DFT results

| formula | symmetry | case | theory | remark | emission width at 0 K (electron capture at charge +5) [eV] |
|---|---|---|---|---|---|
| monoclinic HfO2 | P21/c | P on the O site, on the O site with 3 Hf neighbours at a mean 2.08 Å, net spin 0 μB at charge +5 and 1 μB at charge +4, in a metastable form at charge +4 | DFT-r2SCAN | it has rearranged away from the named sites; one charge is never the lowest (negative U); such values missed their lab check | 0.44 |